Simulation summary

| Formula | Space group | System | Theory | Remark | Vertical emission energy for radiative electron capture at charge state +1 [eV] | Vertical defect-to-conduction-band transition energy, initial charge 0 [eV] |
|---|---|---|---|---|---|---|
| monoclinic HfO2 | P21/c | Ru on Hf's site, net spin 3 μB at charge +1 and 2 μB at charge 0 | HISS | such values missed their lab check | 3.64 | 5.42 |